With r2SCAN, we obtain for the (100) face of Heusler GaVFe₂ (half a plane of Fe termination above VGa) a specific surface energy of 2.46 J/m2.
With r2SCAN+U+rVV10, we obtain for the (001) face of monoclinic C₄H₁₂N₂O₁₀P₂V₂ [P2₁/c, monoclinic] (half a plane of H termination above 2 H and VO) a specific surface energy of 0.66 J/m2.
With r2SCAN, we obtain for the (310) surface of Bi2SiO5 [Cmc21] (ending in O over O) a specific surface energy of 0.76 J/m2.
Calculations on the (113̄) face of triclinic Hf₇CeO₁₆ [P1̄, triclinic] (4 O termination above 4 O and 3 O) with r2SCAN yield a specific surface energy of 1.16 J/m2.
With r2SCAN, we obtain for the (100) face of orthorhombic Al₂BaSi₂ [Cmcm, orthorhombic] (Al2BaSi2 termination above Al2BaSi2) a specific surface energy of 0.82 J/m2.
With r2SCAN, we obtain for the (010) face of orthorhombic Au₃Hf [Pmmn, orthorhombic] (half a plane of Au termination above HfAu) a specific surface energy of 1.40 J/m2.
With r2SCAN+U, we obtain for the (110) face of orthorhombic Fe₅CaO₇ [Cmcm, orthorhombic] (half a plane of O termination above half a plane of Fe, half a plane of O and 2 O) a specific surface energy of 1.25 J/m2.
In experiments on TiO2 (brookite, Pbca), the mean surface energy is 1 J/m² (calorimetry). With r2SCAN, we obtain for the (010) face of brookite titanium dioxide [Pbca, orthorhombic] (O termination above Ti) a specific surface energy of 1.20 J/m2.
With r2SCAN+rVV10, we obtain for the (201̄) face of monoclinic SbSe₂ [C2/m, monoclinic] (Se termination above Se and Sb) a specific surface energy of 0.18 J/m2.
With r2SCAN, we obtain for the (101) face of orthorhombic CuBiLa₂S₅ [Pnma, orthorhombic] (half a plane of S termination above S) a specific surface energy of 0.70 J/m2.
With r2SCAN, we obtain for the (110) face of orthorhombic VMgAgO₄ [Pnma, orthorhombic] (O termination above O) a specific surface energy of 0.74 J/m2.
Calculations on the (011) face of orthorhombic BiBa₂Sb₂ [Immm, orthorhombic] (Sb termination above Ba) with r2SCAN+rVV10 yield a specific surface energy of 0.47 J/m2.
Calculations on the (012) surface of BaAu2P4 [Fddd] (ending in Au over P) with r2SCAN yield a specific surface energy of 0.64 J/m2.
With r2SCAN, we obtain for the (011̄3) face of trigonal discandium carbide [P3̄m1, trigonal] (half a plane of Sc termination above half a plane of C, half a plane of Sc and Sc) a specific surface energy of 1.21 J/m2.
With r2SCAN, we obtain for the (001) face of CrB-type tantalum monoboride (TaB termination above TaB) a specific surface energy of 3.61 J/m2.
Calculations on the (100) surface of Sr4Sn3O10 [I4/mmm] (ending in Sr4Sn3O10 over Sr4Sn3O10) with r2SCAN yield a specific surface energy of 1.15 J/m2.
With r2SCAN, we obtain for the (001) surface of CeCo2Ge2 [I4/mmm] (ending in half a plane of Ce over Ge) a specific surface energy of 1.40 J/m2.
With r2SCAN+rVV10, we obtain for the (100) face of wurtzite-stannite SnHgAg₂Se₄ (Ag (out of AgSe) termination above Se (out of AgSe) and HgSnSe₂) a specific surface energy of 0.45 J/m2.
Calculations on the (110) face of AuCu3-type In₃Sc [Pm3̄m, cubic] (half a plane of In termination above ScIn) with r2SCAN yield a specific surface energy of 0.76 J/m2.
With r2SCAN, we obtain for the (010) surface of LiLa2IrO6 [P21/c] (ending in O over O) a specific surface energy of 1.16 J/m2.
Calculations on the (001) face of monoclinic Ba₄MgC₄N₈F₂ [P2₁/c, monoclinic] (BaN₂ termination above C) with r2SCAN yield a specific surface energy of 0.77 J/m2.
Calculations on the (010) surface of Al5O6(BO3) [Cmc21] (ending in Al over half a plane of O, B, half a plane of O and 2 Al) with r2SCAN yield a specific surface energy of 1.25 J/m2.
Calculations on the (101) surface of BiCuOSe [P4/nmm] (ending in Se over CuO) with r2SCAN yield a specific surface energy of 0.60 J/m2.
Calculations on the (100) face of monoclinic OsSbS [P2₁/c, monoclinic] (S termination above Os) with r2SCAN yield a specific surface energy of 1.44 J/m2.
Calculations on the (111) face of cubic Rh₃TmB [Pm3̄m, cubic] (half a plane of B termination above TmRh₃) with r2SCAN yield a specific surface energy of 2.30 J/m2.
With r2SCAN, we obtain for the (10-10) surface of 2H-AgNiO2 [P63/mmc] (ending in AgO2 over 2 Ni) a specific surface energy of 0.73 J/m2.
With r2SCAN, we obtain for the (011̄2) face of trigonal Ga₂Rh₂ScLa [P3̄m1, trigonal] (Rh termination above Ga) a specific surface energy of 1.17 J/m2.
With r2SCAN+rVV10, we obtain for the (010) face of orthorhombic ZnBaCl₄ [Pbcn, orthorhombic] (2 Cl termination above Zn) a specific surface energy of 0.34 J/m2.
With r2SCAN, we obtain for the (001) face of orthorhombic PtLa [Cmcm, orthorhombic] (half a plane of PtLa termination above PtLa) a specific surface energy of 1.18 J/m2.
Calculations on the (100) face of monoclinic MoGdO₄Cl [C2/m, monoclinic] (O termination above Cl and Mo) with r2SCAN yield a specific surface energy of 0.50 J/m2.
With r2SCAN, we obtain for the (213̄0) face of trigonal PdRb₂C₂ [P3̄m1, trigonal] (Rb termination above PdC₂) a specific surface energy of 0.34 J/m2.
Calculations on the (012) face of monoclinic C₈H₄ClN₂OTl [P2₁/c, monoclinic] (H termination above TlH₂ and C) with r2SCAN+rVV10 yield a specific surface energy of 0.20 J/m2.